Calculated properties

monoclinic HfO2 (space group No. 14), defect pair of a sulfur dopant on an oxygen site and a tungsten dopant on a hafnium site, charge 0, spin 1, on the O site with 3 Hf at a mean 2.08 Å, about C1 symmetry, nucleus: Hf with 6 O at 2.03 to 2.34 Å and 1 S at 2.39 Å, 4.4 Å from the atom with the most spin | DFT-HSE06 (remark: hardly checked against measurements for such a metal; the isotropic part lacks core polarization) | principal component of A(¹⁷⁷Hf) with the smallest absolute value: 10.2 MHz | intermediate-magnitude principal value of the ¹⁷⁷Hf hyperfine tensor: 10.6 MHz | ¹⁷⁷Hf A-tensor eigenvalue of largest magnitude: 12.7 MHz